DFT results

OH-covered m-HfO2(001) with 7.6 nm⁻² bridge-bonded OH, after one-for-one Cl-for-OH exchange of 5.7 OH nm⁻², removal of one surface atom as HfCl4(g), 1.05 nm² slab cell
functional: HSE06//r2SCAN+rVV10
remark: not checked against measurements; an upper bound
removal energy at the easiest site found, with any ligands taken from the surface: 2.56 eV

TMA adsorbed on Si(100)-(2×1) with one H on each dimer atom, molecular adsorption, coverage 0.85 nm⁻²
functional: RPBE-D3//r2SCAN+rVV10
remark: not checked against measurements; counts from the monomer, though the vapour can be largely dimers
energy of adsorption, negative when adsorption is favorable: -0.44 eV

Mo2C (Pbcn), Ru migration by the vacancy mechanism, on Mo's site, paired with a vacancy of Mo, axes a < c < b
functional: RPBE on r2SCAN geometries
remark: not checked against measurements; a lower path may be missing; activation energies built on it missed their lab check
activation energy for migration in the [001] direction: 2.64 eV
upper bound on the migration barrier within the (010) plane: 2.81 eV
upper bound on the migration barrier for three-dimensional diffusion: 2.86 eV
maximum saddle-point energy of the dopant-moving jumps, with the lowest dopant–vacancy pair as zero: 2.64 eV

MoOI adsorbed on tetragonal MoSi2(110) with mixed Mo/Si termination
functional: rev-vdW-DF2
remark: this method missed its lab check on binding energies
free energy of adsorption with harmonic vibrational contributions at 200 °C and 10 Pa: -4.15 eV
free energy of adsorption with harmonic vibrational contributions at 300 °C and 10 Pa: -3.85 eV
free energy of adsorption with harmonic vibrational contributions at 400 °C and 10 Pa: -3.55 eV

monoclinic zirconium dioxide (P21/c), O-site As, charge +1, on the O site with 3 Zr at 2.05 to 2.16 Å, atom: O with 1 As at 1.97 Å and 3 Zr at 2.13 to 2.35 Å, 2.0 Å from the defect
functional: HSE06 ΔSCF on r2SCAN geometries
remark: such values missed their lab check
O 1s core-level shift relative to the same site in the perfect crystal: 1.04 eV
ΔEB(O 1s) relative to the perfect-crystal O site average: 0.79 eV

porous organosilicate glass (SiCOH) with two methyl groups to three Si (modelled as Si27C18O45H54), reaction Si-O + HF → Si-F + H-O of one molecule with one Si-O bond, at one 1.63 Å bond picked as typical, with the attacked Si bonded to 3 O and 1 C, and the leaving O to 2 Si at an angle of 133° to the bond
functional: rev-vdW-DF2 on r2SCAN+rVV10 geometries
remark: barely checked against measurements; the glass is a bond-switching model; probably about 0.2 eV too low, to judge by coupled cluster on molecules
transition-state energy relative to the gas-phase molecule and pristine glass: 0.91 eV
barrier height from the molecule's lowest-energy configuration adjacent to the bond: 1.32 eV

gaseous Hf(SiMe3)(OMe)3⁻, doublet, anion of: trimethoxo(trimethylsilyl)hafnium
functional: ωB97X-D3(BJ)
remark: the ion is at best metastable
zero point energy (ZPE): 6.342 eV

the reaction Ti(C2H5)F3* → TiF3* + C2H5* on Al-terminated Al3Ti(110)
functional: r2SCAN+rVV10//rev-vdW-DF2
remark: this method puts whole depositions too far uphill; may include the slab's own magnetism
ΔE of reaction with adsorbates at infinite separation: 0.60 eV

gas-phase reaction Si(NMe2)2(OH)2 → Si(NMe2)(OH)2 + NMe2
functional: a collision-limit estimate on CCSD(T)//PBE0-D3(BJ)
remark: not checked against measurements
maximum possible log10 k∞ at 200 °C, k∞ in s⁻¹: -26.7
maximum possible log10 k∞ at 300 °C, k∞ in s⁻¹: -18.5
maximum possible log10 k∞ at 400 °C, k∞ in s⁻¹: -12.8

single gas-phase pair of neutral Kr and Pb atoms, zero of energy at infinitely separated atoms, lowest electronic state obtained
functional: scalar-relativistic MP2
remark: not checked against measurements
interatomic potential at 0.5 Å: 3503.7 eV
interatomic potential at 0.6 Å: 1907.6 eV
interatomic potential at 0.7 Å: 1123.2 eV
interatomic potential at 0.8 Å: 686.5 eV
interatomic potential at 0.9 Å: 426.6 eV
interatomic potential at 1 Å: 271.2 eV

interstitial H in non-crystalline In-Zn oxide of metal ratio In:Zn = 1:1, average for O sites with 3 In nearest neighbors
functional: r²SCAN
remark: a learned potential made the glass; not checked against measurements
relative site energy versus the average O site (q = +1): -0.17 eV

an O vacancy with added S near the interface of amorphous HfO2 on amorphous InGaZn4O7, 0.2 Å into the amorphous HfO2 from interface 1
functional: r²SCAN
remark: one site in one model; the defect moves or rebonds away from this site; a lower structure may be missing; includes a wider rearrangement of the stack; not checked against measurements
sulfur binding energy (positive when bound, relative to the free atom) for a charge-conserving reaction at q = +2: 1.00 eV
S binding energy with EF at the valence band edge of a-InGaZn4O7 (free-atom reference, positive = bound): 4.05 eV
Eb(S) at EF = midgap of a-InGaZn4O7 (vs. free S atom, Eb > 0 means bound): 2.73 eV
binding energy of S relative to a free S atom (positive if bound), Fermi level at the CBM of amorphous InGaZn4O7: 1.41 eV

bare Si(100), with buckled dimers (p(2×2)) versus methylated amorphous SiO2 (a model of SiOCH), with 2.8 Si-CH3 and 1.4 OH per nm², initial uptake of PCl3 with no inhibitor, under 10 Pa of precursor
functional: transition-state theory on HSE06-D3(BJ)//r2SCAN+rVV10 (no better than guessing on published processes)
remark: r2SCAN+rVV10 missed its lab check on sticking probabilities; first steps on ideal surfaces, not a film's selectivity; one patch of a glass that a learned potential made; the slab may have a lower form; this approach missed its lab check on selectivity; uptake on bare Si may be too high
log₁₀ of the uptake rate on bare Si relative to that on SiOCH (T = 400 °C): 12.0
log₁₀ of the uptake rate on bare Si relative to that on SiOCH (T = 500 °C): 11.0
log₁₀ of the uptake rate on bare Si relative to that on SiOCH (T = 600 °C): 10.2

gas-phase reaction Hf(CH3)2Cp2 + Si(O)(OSiH3)2 → Hf(OSi(OSiH3)2(cyclo[CHCHCHCHCH]))(CH3)2Cp, second reactant: a molecular model of a silanone, which is an Si=O; surface modeled: silica
functional: ωB97X-D3(BJ)
entropy of the singlet transition state relative to the separated reactants at 298 K and 1 bar: -211.9 J/(mol K)
ZPE correction to the singlet barrier height measured from the isolated reactants: 7.1 kJ/mol

single interstitial Cu atom in a-Ta2O5, charge state +1, EF at midgap, averaged over the lowest-energy site of each cell
functional: r2SCAN+rVV10 on r2SCAN geometries
remark: not checked against measurements; a learned potential made the glass
dissolution energy relative to bulk Cu: 0.01 eV
insertion energy relative to an isolated Cu atom: -4.13 eV

Re(0001) with 8.6 O per nm² on its terrace, etch step *ReO2 + *O → ReO3(g) (the Re is an adatom, and takes O from the terrace), 1.05 nm² cell
functional: RPBE//r2SCAN+rVV10
remark: not checked against measurements; a higher saddle may lie on the way
kinetic barrier: 0.91 eV
transition-state energy relative to the adsorbed products: 0.67 eV

reaction HI* → H* + I* on Al-terminated θ-CuAl2(001) precovered with 10.9 F per nm², slab cell with a surface area of 1.46 nm²
functional: optB88-vdW//rev-vdW-DF2
remark: the same calculation in rev-vdW-DF2 missed its lab check on clean surfaces' barriers; the surface itself rearranges; the layer rearranges into a lower form than its reference; the layer has a lower arrangement that the search missed; counts from the reactant's rearranged layer; the top may be too high, as its layer is in a higher form than the reactant's; the search may have missed a lower arrangement of the layer; may include a further rebuilding of the surface; only an estimate, as no saddle converged; the top lies below the separated reactants or products
forward barrier Ea,fwd, referenced to the adsorbed reactant: -0.05 eV

a-Al2O3 slab with 7.2 surface OH per nm², reaction O-H* + HfCl4 → O-HfCl3* + HCl at a full inhibitor layer of acetylacetone (enol) (bound by Hacac + OH* → C5H7O2* + H2O; 3.6 per nm²), in-plane cell area 1.11 nm²
functional: ωB97M-V//r2SCAN+rVV10
remark: not checked against measurements; one patch of a glass that a learned potential made; the slab has a lower form
energy of the transition state with respect to the separated reactants: 0.43 eV
ΔE‡ (from the adsorbed state): 2.17 eV
ΔE‡ shift of the TS level by the inhibitor (inhibited − uninhibited, best site on each): 2.35 eV
ΔE, separated reactants → adsorbed products: 0.18 eV
net reaction energy with reactants and products at infinite separation: 0.16 eV

Mo(110) with half a monolayer of O adsorbed at three-fold hollows in a (2×1) pattern, surface Mo atom (bonded to O and 10 Mo, and to F of the adsorbate; 1.1 Å below the adsorbate-free surface's top heavy atom; one of 4 alike) beside reacted F2 (split into 2 × F (on Mo)), surface coverage 0.89 nm⁻²
functional: PBEsol ΔSCF on r2SCAN+rVV10 geometries
remark: its lab check passed, but had no case like this; other products may be lower
binding energy of the Mo 3d5/2 photoemission line (zero at the Fermi level, calibrated using one measured line): 228.08 eV
molybdenum 3d5/2 core-electron binding energy shift (ΔCEBE) from the same level in the substrate: 0.19 eV

wurtzite GaN containing 4.17 at.% scandium relative to total cations, zero pressure, one Ga46Sc2N48 SQS
functional: r2SCAN+rVV10
ρ: 6.011 g cm⁻³
effective IR-active phonon frequency for E ⊥ c: 555 cm^-1
effective frequency of polar phonons polarised along c: 528 cm^-1

amorphous In-Ga-Zn-O (In:Ga:Zn = 2:2:1), In atom (bonded to 6 O at 2.08 to 2.21 Å), pristine, quenched model 1
functional: HSE06 on r2SCAN geometries
remark: such values missed their lab check, which had only other elements; a learned potential made the glass
quadrupole coupling constant C_Q of ¹¹⁵In: 67 MHz

N_O in amorphous In-Ga-Zn-O (In:Ga:Zn = 10:1:1), at an O site with original In–O bond lengths of 2.07, 2.10 and 2.16 Å, EF at the CBM, referenced to ½N2 and ½O2
functional: HSE
remark: a learned potential made the glass; not checked against measurements, and a related check on crystals missed; a single hole may be bound too weakly; one site in one model
energy of formation for charge state 0: 4.47 eV

SiO2(101) surface (α-cristobalite) bearing 4.9 OH/nm² as single silanols, reaction O-Hf(C5H5)(NMe2)2* + H2 → O-HfH(C5H5)(NMe2)* + HNMe2 (co-reactant's ligand exchange; following O-H* + HfCp(NMe2)3 → O-Hf(C5H5)(NMe2)2* + HNMe2; the grafted Hf is bonded to one O of the surface), in-plane supercell area 1.63 nm²
functional: transition-state theory on ωB97M-V//r2SCAN+rVV10
remark: r2SCAN+rVV10 missed its lab check on barriers; a lower path may exist
lg(r/s⁻¹) per free surface site, gas → TS, 1 Torr, 100 °C: -11.4
lg(r/s⁻¹) per free surface site, gas → TS, 1 Torr, 200 °C: -8.1
lg(r/s⁻¹) per free surface site, gas → TS, 1 Torr, 300 °C: -6.0
lg(r/s⁻¹) per free surface site, gas → TS, 1 Torr, 400 °C: -4.5

bare W(110) slab, Mo(CO)6 adsorbed on a full inhibitor layer of ethanol (bound by EtOH → C2H5O* + ½ H2; 6.7 per nm²), less one molecule per cell,, 1.48 nm² supercell, gas pressure 10 Pa
functional: transition-state theory on rev-vdW-DF2//r2SCAN+rVV10
remark: not checked against measurements; the reference layer relaxed to a lower form; with estimated vibrations
log10(equilibrium coverage) of the molecularly adsorbed species at 250 °C, as a fraction of sites and with reactions neglected: -10.9